Relaxed structures from a DFT study of these cases:
- an O vacancy with added N near the interface of amorphous Al2O3 on amorphous InGa3Zn2O8
- an O vacancy near the interface of amorphous Al2O3 on amorphous InGa3Zn2O8

They can include metastable forms and reference structures, such as a clean host or a free molecule. Learned potentials proposed many of the starting structures, and made any amorphous part.

A periodic cell (Al52Ga30In10NO157Zn20, charge +5), relaxed in r2SCAN:
270
Lattice="11 0 0 0 11 0 0 0 25.3497" pbc="T T T"
O 7.81 9.414 0.036
In 2.641 3.357 0.316
Ga 8.398 3.847 0.291
O 0.349 9.938 0.301
Ga 2.574 6.424 0.367
Zn 7.261 0.269 0.473
Zn 3.873 0.386 0.641
Ga 9.495 9.138 0.864
O 3.648 5.122 0.98
N 5.102 8.689 1.022
Ga 5.478 4.86 1.086
O 8.853 5.489 1.097
O 5.796 3.027 1.186
O 1.429 7.632 1.169
In 10.8 6.213 1.29
O 4.545 7.673 1.352
O 3.214 1.98 1.701
O 9.044 2.84 1.682
O 0.383 1.063 1.775
Zn 10.957 2.928 1.788
O 3.275 9.993 1.873
Zn 1.435 9.537 1.961
O 8.956 10.573 2.039
O 6.131 0.291 2.127
O 0.727 4.575 2.284
O 9.802 7.859 2.275
Ga 5.943 2.008 2.691
O 5.731 5.619 2.76
Zn 8.274 6.314 2.788
O 7.245 7.915 2.9
Ga 10.246 0.399 3.112
In 7.299 9.955 3.302
Zn 8.702 3.522 3.413
Ga 2.81 1.98 3.476
Ga 5.71 7.354 3.617
O 0.345 9.854 3.587
Ga 3.807 9.962 3.606
O 7.216 2.354 3.942
O 4.592 2.6 3.884
O 0.841 6.784 3.939
Ga 10.586 8.12 3.947
Ga 1.179 4.856 4.044
Zn 4.637 4.659 4.061
O 5.413 9.305 4.146
O 2.92 0.384 4.329
O 9.89 1.811 4.303
O 8.56 5.17 4.306
O 1.662 2.966 4.43
O 2.944 5.265 4.762
O 8.545 10.577 4.871
O 2.981 8.819 4.956
Zn 1.575 10.288 5.149
Ga 8.171 1.387 5.243
O 5.144 7.033 5.304
Zn 2.248 7.059 5.313
O 9.77 7.937 5.541
Ga 5.388 2.392 5.608
O 5.824 4.207 5.65
O 0.341 4.654 5.738
Zn 10.523 2.883 5.915
O 6.478 0.982 6.045
Ga 4.631 8.696 6.071
In 7.717 4.914 6.255
O 8.589 2.76 6.525
In 2.262 3.805 6.489
Zn 10.562 6.316 6.491
Zn 4.71 5.667 6.618
O 0.463 10.274 6.646
O 3.918 2.437 6.722
In 8.922 9.463 6.684
O 4.417 10.352 6.91
O 1.312 7.144 7.064
O 6.858 9.045 7.089
O 0.836 2.424 7.411
O 9.128 5.631 7.5
Ga 6.173 10.737 7.485
O 3.278 5.116 7.699
Ga 0.756 8.739 7.72
Zn 1.389 0.554 7.756
O 6.248 5.849 7.78
O 4.134 7.963 7.842
O 8.681 0.105 8.107
Ga 4.323 1.945 8.439
O 10.024 8.652 8.357
In 7.987 2.161 8.543
Ga 3.747 9.767 8.645
O 6.029 1.228 8.655
O 3.067 0.697 8.849
Zn 2.809 6.65 8.769
In 6.109 7.766 8.822
O 1.928 9.463 8.879
Ga 0.357 2.704 9.226
Ga 5.6 4.771 9.228
Zn 8.832 5.053 9.306
O 7.201 3.928 9.374
O 5.483 9.785 9.449
O 9.639 3.152 9.53
O 4.441 3.323 9.641
O 0.2 0.82 9.652
O 1.577 3.944 9.818
Ga 9.52 10.919 9.802
Ga 9.454 7.881 9.916
O 4.83 6.264 10.03
O 7.721 7.342 10.011
Zn 1.85 0.028 10.368
O 10.019 6.21 10.391
Zn 6.22 0.275 10.551
O 8.148 0.995 10.557
O 1.997 6.944 10.552
Ga 3.039 3.359 10.838
O 9.815 9.453 10.94
In 0.714 5.388 11.189
O 3.002 9.793 11.254
O 2.407 1.747 11.492
In 9.099 2.577 11.676
Ga 4.466 6.334 11.845
Zn 7.876 6.3 11.77
Ga 2.18 8.289 11.847
O 10.978 3.496 12.006
O 5.285 1.031 12.059
O 3.513 4.663 12.064
O 8.257 4.463 12.198
Zn 3.64 0.166 12.496
O 6.104 6.883 12.451
O 10.266 1.063 12.812
Ga 1.041 1.57 12.789
Ga 9.87 9.112 12.816
O 3.465 7.468 12.947
O 8.523 7.847 12.956
O 0.64 8.322 12.98
O 0.631 5.619 13.304
Ga 6.173 1.849 13.414
O 1.94 0.064 13.469
Ga 6.769 8.255 13.54
O 8.022 2.095 13.653
O 5.995 3.669 13.659
Al 0.052 4.033 13.725
Zn 4.116 4.08 13.772
O 6.591 10.048 13.783
Al 7.822 4.077 13.865
O 1.276 2.818 14.096
Al 0.723 7.052 14.269
O 9.714 10.027 14.412
Ga 9.44 0.937 14.591
O 9.547 4.005 14.647
O 7.518 5.594 14.831
Al 3.748 7.495 14.778
O 4.221 5.698 14.985
O 5.534 1.365 15.14
O 5.779 7.622 15.086
O 3.36 9.296 15.07
Al 1.996 10.471 15.099
O 2.111 6.789 15.282
O 10.359 7.277 15.332
Al 6.506 10.854 15.316
O 3.323 3.395 15.507
Al 5.886 5.789 15.62
Al 8.806 6.485 15.745
Al 2.586 5.099 15.84
O 10.553 1.87 15.949
Al 1.492 2.475 15.855
Al 9.967 8.995 15.886
O 8.088 0.363 15.966
O 0.694 9.663 16.049
O 2.348 0.914 16.055
O 0.893 4.255 16.141
O 8.297 8.212 16.102
Al 4.833 2.692 16.196
Al 9.866 3.546 16.421
O 5.851 4.133 16.492
O 5.771 9.836 16.532
Al 6.599 8.218 16.705
Al 4.098 9.389 16.68
O 9.048 5.183 16.982
O 4.143 7.685 17.026
O 8.146 2.882 17.053
O 6.716 6.384 17.204
Al 7.352 4.445 17.395
Al 8.067 1.208 17.521
O 2.744 5.277 17.584
O 4.444 1.955 17.728
O 3.018 10.186 17.727
O 1.659 2.501 17.818
Al 1.218 9.633 17.77
Al 2.822 1.018 17.921
Al 2.923 6.956 18.039
O 10.419 3.47 18.24
Al 1.274 4.328 18.169
O 1.517 7.973 18.247
O 10.316 9.13 18.189
O 6.906 8.555 18.439
O 6.654 0.626 18.485
O 1.011 0.193 18.634
O 9.436 0.8 18.577
Al 0.028 1.797 18.558
O 0.279 5.759 18.597
Al 9.613 5.103 18.9
Al 7.372 6.879 18.92
Al 10.862 7.466 18.936
O 9.113 6.897 19.046
O 7.537 4.891 19.132
Al 5.272 1.595 19.304
Al 6.547 10.045 19.358
Al 9.561 10.214 19.4
O 3.6 0.899 19.737
O 3.578 6.725 19.678
O 2.018 4.219 20.024
O 5 9.368 19.958
O 6.125 2.981 20.192
O 0.572 1.891 20.28
O 6.19 6.651 20.314
O 8.046 9.864 20.303
Al 1.071 0.155 20.483
Al 4.792 7.711 20.476
Al 6.334 4.802 20.573
O 9.914 4.824 20.644
O 2.188 9.689 20.62
O 0.239 7.535 20.695
Al 3.808 10.433 20.722
Al 3.047 5.439 20.755
O 5.995 0.532 20.902
O 10.495 10.416 20.859
Al 1.445 3.031 21.209
Al 7.012 1.965 21.433
Al 0.219 5.826 21.43
O 4.545 4.72 21.478
Al 1.751 8.15 21.541
O 1.946 6.28 21.844
O 8.595 2.654 21.909
O 3.783 8.109 21.911
Al 7.934 9.944 22.043
Al 9.085 4.388 22.144
O 7.318 4.947 22.132
O 2.855 2.457 22.214
O 1.195 0.421 22.281
O 0.597 4.005 22.382
O 3.997 10.896 22.485
Al 4.341 3.322 22.558
O 7.683 0.566 22.722
Al 10.784 10.324 22.658
O 5.816 2.324 22.782
O 10.066 5.988 22.824
O 9.298 9.185 22.82
O 6.389 9.451 22.844
Al 5.717 0.248 22.904
O 0.878 8.88 23.031
Al 2.637 0.862 23.06
Al 9.536 7.527 23.435
Al 8.86 1.785 23.505
Al 6.798 5.808 23.575
Al 4.152 7.958 23.579
O 10.219 0.669 23.947
O 5.481 6.907 23.859
O 7.885 7.152 23.86
O 9.454 3.732 24.005
Al 0.223 4.13 24.062
O 4.259 3.373 24.332
Al 6.789 8.477 24.28
O 2.678 7.724 24.42
O 5.436 0.709 24.726
Al 5.87 2.505 24.716
O 2.301 0.679 24.757
Al 1.013 8.459 24.772
O 7.676 2.091 24.863
O 6.679 4.661 24.94
O 1.17 5.295 25.027
O 10.33 7.746 24.989
O 5.033 8.986 25.04
O 0.712 2.726 25.1
Al 0.545 0.803 25.299

A periodic cell (Al52Ga30In10NO157Zn20, charge +4, net moment 1 μB), relaxed in r2SCAN:
270
Lattice="11 0 0 0 11 0 0 0 25.3497" pbc="T T T"
O 8.021 9.612 0.042
Ga 8.397 3.86 0.303
O 0.308 9.917 0.275
In 2.522 3.704 0.385
Zn 3.776 0.494 0.599
Zn 7.671 0.473 0.716
Ga 3.079 7.039 0.886
Ga 9.6 9.127 0.916
Ga 5.496 4.862 1.059
O 3.699 5.338 1.056
N 5.327 8.786 1.055
O 5.78 3.017 1.179
O 9.003 5.404 1.202
In 10.958 6.152 1.241
O 1.444 7.73 1.27
O 3.104 2.14 1.635
O 9.016 2.747 1.659
O 4.646 7.786 1.728
O 0.393 0.988 1.805
Zn 10.948 2.874 1.767
O 3.243 10.088 1.831
Zn 1.391 9.79 1.949
O 9.016 10.571 2.122
O 6.299 0.355 2.154
O 0.857 4.473 2.286
O 9.881 7.815 2.275
Ga 6.014 2.05 2.704
O 5.876 5.546 2.751
Zn 8.366 6.336 2.814
O 7.338 7.93 3.018
Ga 10.269 0.401 3.218
Ga 2.825 2.024 3.427
Zn 8.759 3.564 3.372
Ga 5.69 7.358 3.422
In 7.334 9.965 3.37
Ga 3.83 10.006 3.533
O 0.368 9.861 3.641
O 4.623 2.6 3.867
O 0.914 6.729 3.928
Ga 10.677 8.089 3.928
O 7.261 2.442 3.972
Zn 4.719 4.669 4.038
Ga 1.252 4.812 4.066
O 5.433 9.427 4.162
O 2.933 0.42 4.28
O 9.948 1.879 4.319
O 8.675 5.173 4.339
O 1.732 2.963 4.499
O 3.026 5.253 4.812
O 2.993 8.844 4.893
O 8.634 10.646 4.893
O 5.133 7.085 5.139
Ga 8.221 1.456 5.249
Zn 1.635 10.318 5.155
Zn 2.303 7.072 5.291
Ga 5.405 2.413 5.6
O 9.897 7.965 5.553
O 5.847 4.22 5.662
O 0.44 4.674 5.791
Zn 10.571 2.934 5.945
Ga 4.665 8.742 5.948
O 6.528 1.026 6.037
In 7.749 4.928 6.254
O 8.643 2.787 6.549
In 2.351 3.826 6.54
Zn 4.741 5.792 6.503
Zn 10.609 6.319 6.499
O 3.955 2.41 6.74
In 9.019 9.495 6.683
O 0.542 10.267 6.675
O 4.464 10.365 6.87
O 1.405 7.112 7.077
O 6.954 9.084 7.081
O 0.871 2.459 7.446
Ga 6.22 10.749 7.418
O 9.169 5.644 7.503
O 6.273 5.937 7.691
O 4.184 7.962 7.723
Ga 0.826 8.712 7.725
Zn 1.401 0.596 7.751
O 3.502 5.075 7.773
O 8.754 0.13 8.108
O 10.09 8.631 8.352
Ga 4.349 1.897 8.454
In 7.979 2.163 8.539
Ga 3.786 9.739 8.576
O 6.049 1.169 8.657
O 3.078 0.651 8.828
Zn 2.885 6.669 8.768
In 6.149 7.783 8.771
O 2.001 9.374 8.916
Ga 5.456 4.785 9.036
Ga 0.336 2.715 9.249
O 7.112 3.959 9.183
Zn 8.765 5.069 9.29
O 9.609 3.162 9.549
O 5.465 9.73 9.465
O 0.219 0.824 9.666
O 4.448 3.266 9.662
O 1.577 3.947 9.819
Ga 9.534 10.929 9.818
Ga 9.48 7.87 9.9
O 4.81 6.283 9.974
O 7.742 7.339 9.984
Zn 1.872 10.988 10.349
O 10.001 6.191 10.402
Zn 6.212 0.227 10.548
O 8.139 0.984 10.56
O 2.001 6.925 10.552
Ga 3.037 3.339 10.835
O 9.819 9.445 10.936
In 0.707 5.38 11.19
O 2.983 9.784 11.305
O 2.397 1.732 11.488
In 9.088 2.563 11.684
Zn 7.872 6.297 11.744
Ga 4.461 6.326 11.798
Ga 2.17 8.268 11.852
O 5.275 1.007 12.05
O 10.967 3.484 12.008
O 3.51 4.658 12.046
O 8.219 4.445 12.173
O 6.094 6.875 12.417
Zn 3.626 0.161 12.515
O 10.249 1.045 12.806
Ga 1.025 1.558 12.778
Ga 9.857 9.099 12.814
O 3.462 7.439 12.936
O 8.506 7.837 12.946
O 0.623 8.305 12.984
O 0.608 5.609 13.305
Ga 6.154 1.84 13.402
O 1.919 0.065 13.479
Ga 6.748 8.237 13.527
O 8.002 2.084 13.645
O 5.974 3.658 13.653
Al 0.039 4.021 13.733
Zn 4.096 4.084 13.763
Al 7.797 4.074 13.848
O 6.572 10.031 13.771
O 1.26 2.801 14.089
Al 0.695 7.039 14.275
O 9.692 10.012 14.412
Ga 9.419 0.921 14.587
O 9.52 3.993 14.634
O 7.494 5.593 14.809
Al 3.729 7.479 14.763
O 4.198 5.685 14.988
O 5.51 1.351 15.125
O 5.749 7.609 15.07
O 3.332 9.279 15.065
Al 1.973 10.462 15.102
O 2.091 6.777 15.275
O 10.33 7.266 15.338
Al 6.48 10.839 15.305
O 3.302 3.386 15.499
Al 5.865 5.777 15.612
Al 8.771 6.479 15.746
Al 2.563 5.088 15.842
O 10.525 1.86 15.935
Al 1.469 2.465 15.851
Al 9.94 8.987 15.898
O 8.061 0.35 15.957
O 0.669 9.658 16.046
O 2.327 0.907 16.056
O 0.869 4.244 16.118
O 8.264 8.206 16.094
Al 4.811 2.679 16.186
Al 9.828 3.53 16.414
O 5.831 4.12 16.478
O 5.738 9.822 16.513
Al 6.565 8.206 16.7
Al 4.067 9.373 16.677
O 8.114 2.863 17.049
O 9.007 5.164 16.97
O 4.12 7.672 17.034
O 6.688 6.376 17.187
Al 7.319 4.426 17.4
Al 8.033 1.189 17.518
O 2.711 5.266 17.586
O 4.423 1.95 17.72
O 2.987 10.178 17.718
O 1.628 2.493 17.812
Al 1.192 9.628 17.768
Al 2.802 1.015 17.923
Al 2.891 6.947 18.043
O 10.388 3.459 18.226
Al 1.232 4.322 18.171
O 1.484 7.965 18.23
O 10.28 9.12 18.167
O 6.861 8.544 18.432
O 6.617 0.601 18.46
O 0.228 5.759 18.537
O 0.971 0.181 18.634
O 9.406 0.787 18.569
Al 10.997 1.788 18.558
Al 9.574 5.105 18.889
Al 7.327 6.867 18.922
Al 10.832 7.454 18.926
O 9.073 6.899 19.032
O 7.497 4.893 19.126
Al 5.252 1.585 19.305
Al 6.501 10.035 19.359
Al 9.53 10.199 19.39
O 3.568 0.892 19.716
O 3.512 6.728 19.694
O 1.928 4.223 20.021
O 4.958 9.35 19.961
O 6.129 2.961 20.163
O 0.535 1.879 20.279
O 6.134 6.636 20.3
O 8.013 9.848 20.281
Al 1.023 0.138 20.488
Al 4.74 7.697 20.498
Al 6.273 4.783 20.58
O 9.884 4.828 20.622
O 2.143 9.676 20.6
O 0.231 7.513 20.678
Al 3.761 10.427 20.709
Al 2.991 5.416 20.752
O 5.967 0.523 20.875
O 10.449 10.385 20.866
Al 1.382 3.031 21.223
Al 6.963 1.965 21.442
O 4.48 4.628 21.376
Al 0.163 5.828 21.463
Al 1.736 8.138 21.545
O 8.555 2.66 21.889
O 1.909 6.259 21.873
O 3.736 8.121 21.931
Al 7.915 9.97 22.015
Al 9.034 4.393 22.12
O 7.279 4.945 22.126
O 1.151 0.407 22.271
O 2.784 2.494 22.266
O 0.49 3.998 22.375
O 3.947 10.929 22.434
Al 4.279 3.372 22.629
O 7.649 0.585 22.691
Al 10.76 10.287 22.677
O 5.749 2.327 22.79
O 9.922 6.005 22.787
O 9.242 9.157 22.832
Al 5.647 0.245 22.91
O 6.385 9.483 22.858
O 0.877 8.847 23.042
Al 2.592 0.861 23.059
Al 8.819 1.794 23.487
Al 9.428 7.5 23.494
Al 6.706 5.793 23.574
O 5.092 6.302 23.566
Al 4.147 7.692 23.554
O 10.172 0.658 23.936
O 7.711 7.218 23.916
O 9.397 3.692 24
Al 0.163 4.03 24.074
O 4.219 3.398 24.41
Al 6.962 8.747 24.357
O 2.778 7.849 24.586
O 2.225 0.574 24.726
O 5.318 0.661 24.698
Al 5.784 2.409 24.749
Al 1.042 8.415 24.783
O 7.627 2.071 24.861
O 6.776 4.738 25.019
O 1.071 5.215 24.996
O 10.347 7.693 24.988
O 0.668 2.66 25.121
O 5.327 8.48 25.063
Al 0.52 0.8 25.28

A periodic cell (Al52Ga30In10NO157Zn20, charge +3), relaxed in r2SCAN:
270
Lattice="11 0 0 0 11 0 0 0 25.3497" pbc="T T T"
O 7.966 9.481 0.004
In 2.623 3.682 0.197
O 0.296 9.849 0.238
Ga 8.435 3.819 0.307
Zn 3.982 10.68 0.342
Zn 7.454 0.301 0.606
O 3.737 5.374 0.843
N 4.978 8.963 0.779
Ga 3.031 7.046 0.944
Ga 9.558 9.111 0.91
Ga 5.499 4.836 0.998
O 8.774 5.481 1.132
O 5.585 2.958 1.152
In 10.797 6.131 1.301
O 1.375 7.709 1.296
O 9.268 2.803 1.577
O 0.377 0.907 1.712
Zn 0.285 2.873 1.779
O 4.394 8.041 1.788
Zn 1.364 9.83 1.946
O 2.347 2.892 2.033
O 3.106 10.52 2.053
O 8.94 10.557 2.075
O 6.237 0.365 2.164
O 9.794 7.823 2.308
Ga 6.029 2.08 2.696
O 0.129 4.588 2.716
O 5.776 5.6 2.665
Zn 8.207 6.381 2.804
O 7.192 8.009 2.942
Ga 10.199 0.462 3.09
Ga 5.528 7.435 3.248
Zn 9.017 3.707 3.265
In 7.288 10.01 3.4
Ga 2.715 2.167 3.626
O 0.282 9.911 3.621
Ga 3.788 10.237 3.676
O 4.588 2.63 3.845
O 7.356 2.581 3.813
Ga 10.632 8.134 3.936
Zn 4.643 4.729 3.982
O 0.934 6.855 4.016
Ga 1.119 4.931 4.216
O 9.985 1.898 4.264
O 8.614 5.264 4.318
O 5.396 9.678 4.296
O 2.846 0.594 4.515
O 1.612 3.061 4.762
O 2.98 5.304 4.84
O 2.929 8.989 4.942
O 8.567 10.745 4.9
O 5.008 7.207 5.001
Ga 8.23 1.6 5.138
Zn 1.483 10.382 5.123
Zn 2.329 7.175 5.322
Ga 5.333 2.533 5.604
O 5.817 4.316 5.594
O 9.887 8.069 5.584
Zn 10.668 2.943 5.893
Ga 4.619 8.846 5.923
O 6.527 1.2 5.979
O 0.395 4.804 5.972
In 7.757 4.989 6.217
Zn 4.751 5.913 6.411
O 8.688 2.868 6.492
Zn 10.574 6.456 6.585
In 2.322 3.945 6.664
In 9.069 9.635 6.686
O 0.515 10.352 6.736
O 3.946 2.508 6.8
O 4.471 10.46 6.907
O 1.434 7.191 7.133
O 7.006 9.211 7.118
Ga 6.239 10.868 7.276
O 0.874 2.5 7.503
O 9.09 5.793 7.527
O 6.259 6.046 7.619
Zn 1.497 0.676 7.714
O 4.209 8.041 7.68
O 3.591 5.171 7.792
Ga 0.842 8.794 7.759
O 8.839 0.237 8.114
O 10.101 8.697 8.376
Ga 4.392 1.932 8.483
In 7.996 2.217 8.477
O 6.082 1.168 8.638
Ga 3.832 9.8 8.603
In 6.177 7.858 8.743
Zn 2.905 6.78 8.763
O 3.102 0.706 8.865
Ga 5.388 4.862 8.931
O 2.046 9.421 8.935
O 7.06 4.008 9.034
Ga 0.316 2.736 9.285
Zn 8.719 5.107 9.265
O 9.582 3.21 9.551
O 5.427 9.703 9.582
O 4.462 3.313 9.673
O 0.219 0.875 9.76
O 1.585 3.972 9.82
Ga 9.55 10.965 9.837
Ga 9.473 7.893 9.889
O 4.814 6.348 9.954
O 7.735 7.373 9.993
Zn 1.871 0.006 10.35
O 9.977 6.21 10.415
Zn 6.242 0.214 10.54
O 8.138 0.994 10.574
O 1.99 6.959 10.551
Ga 3.048 3.362 10.839
O 9.819 9.461 10.947
In 0.702 5.406 11.17
O 2.963 9.811 11.337
O 2.43 1.758 11.518
In 9.092 2.56 11.679
Zn 7.898 6.296 11.733
Ga 4.488 6.341 11.775
Ga 2.183 8.279 11.864
O 5.298 1.009 12.048
O 10.975 3.484 11.982
O 3.529 4.682 12.047
O 8.223 4.437 12.174
O 6.119 6.848 12.432
Zn 3.64 0.184 12.515
O 10.266 1.056 12.818
Ga 1.045 1.554 12.784
Ga 9.87 9.089 12.808
O 3.488 7.443 12.931
O 8.527 7.822 12.956
O 0.638 8.3 12.998
O 0.607 5.603 13.29
Ga 6.172 1.83 13.403
O 1.935 0.072 13.503
Ga 6.767 8.22 13.528
O 8.017 2.078 13.653
O 5.99 3.646 13.671
Al 0.043 4.011 13.701
Zn 4.117 4.091 13.755
O 6.596 10.014 13.773
Al 7.814 4.062 13.852
O 1.269 2.81 14.091
Al 0.709 7.021 14.273
O 9.717 10.002 14.405
Ga 9.439 0.913 14.584
O 9.544 3.977 14.633
O 7.518 5.577 14.819
Al 3.746 7.46 14.755
O 4.221 5.672 14.998
O 5.533 1.333 15.126
O 5.773 7.594 15.076
O 3.34 9.252 15.075
Al 1.989 10.445 15.116
O 2.109 6.747 15.264
O 10.349 7.247 15.34
Al 6.502 10.821 15.306
O 3.324 3.371 15.496
Al 5.889 5.765 15.621
Al 8.79 6.462 15.761
O 10.551 1.839 15.931
Al 1.487 2.447 15.852
Al 2.587 5.069 15.853
Al 9.96 8.97 15.88
O 8.088 0.325 15.953
O 2.348 0.891 16.064
O 8.291 8.195 16.105
O 0.679 9.643 16.063
Al 4.833 2.663 16.181
O 0.896 4.219 16.151
Al 9.861 3.506 16.415
O 5.854 4.103 16.484
O 5.755 9.801 16.508
Al 6.59 8.194 16.714
Al 4.088 9.345 16.681
O 8.141 2.828 17.044
O 9.035 5.135 16.969
O 4.152 7.647 17.046
O 6.725 6.361 17.189
Al 7.353 4.393 17.39
Al 8.067 1.152 17.521
O 2.741 5.245 17.599
O 4.452 1.923 17.711
O 3.004 10.151 17.716
O 1.652 2.462 17.829
Al 1.208 9.596 17.789
Al 2.827 0.986 17.93
Al 2.932 6.924 18.066
O 10.407 3.42 18.233
Al 1.251 4.295 18.169
O 1.517 7.932 18.235
O 10.322 9.085 18.21
O 6.653 0.545 18.448
O 6.888 8.525 18.445
O 0.243 5.729 18.519
O 9.434 0.749 18.582
Al 0.026 1.755 18.585
O 1.005 0.152 18.659
Al 9.6 5.071 18.898
Al 7.353 6.845 18.932
Al 10.867 7.416 18.946
O 7.532 4.854 19.111
O 9.1 6.864 19.055
Al 5.298 1.532 19.279
Al 6.531 10.004 19.409
Al 9.558 10.162 19.417
O 3.625 0.842 19.706
O 3.54 6.699 19.718
O 1.92 4.194 20.021
O 4.985 9.289 19.99
O 6.208 2.881 20.128
O 0.551 1.834 20.31
O 6.161 6.583 20.3
O 8.053 9.787 20.308
Al 1.05 0.095 20.521
Al 6.309 4.713 20.541
O 9.934 4.768 20.622
Al 4.771 7.645 20.558
O 2.172 9.633 20.613
Al 3.019 5.362 20.739
O 0.293 7.442 20.691
Al 3.787 10.379 20.713
O 6.03 0.445 20.848
O 10.48 10.343 20.89
Al 1.399 2.998 21.234
O 4.508 4.504 21.256
Al 7.034 1.891 21.417
Al 0.208 5.767 21.49
Al 1.785 8.086 21.577
O 8.618 2.575 21.884
O 1.964 6.19 21.901
O 3.747 8.072 21.977
Al 9.071 4.318 22.111
O 7.315 4.841 22.076
Al 7.965 9.879 22.05
O 2.809 2.423 22.223
O 1.194 0.34 22.31
O 0.541 3.981 22.399
O 4.002 10.902 22.426
Al 4.331 3.27 22.529
O 7.691 0.512 22.686
O 5.801 2.248 22.746
Al 10.79 10.215 22.7
O 9.941 5.938 22.789
O 9.29 9.064 22.835
Al 5.724 0.163 22.864
O 6.426 9.402 22.852
Al 2.641 0.81 23.086
O 0.898 8.779 23.052
O 5.055 6.09 23.362
Al 8.842 1.725 23.512
Al 6.688 5.664 23.512
Al 9.402 7.411 23.506
Al 4.112 7.482 23.581
O 10.194 0.585 23.924
O 7.68 7.096 23.853
O 9.411 3.618 23.986
Al 0.165 3.946 24.094
O 4.234 3.268 24.307
Al 6.879 8.581 24.368
O 2.712 7.708 24.578
O 5.456 0.544 24.657
Al 5.808 2.351 24.725
O 2.357 0.442 24.767
Al 1.007 8.324 24.798
O 7.636 2.011 24.889
O 6.729 4.57 24.936
O 0.827 2.543 24.955
O 10.306 7.622 25.003
O 5.28 8.096 24.968
Al 0.583 0.726 25.241
O 0.955 5.098 25.164
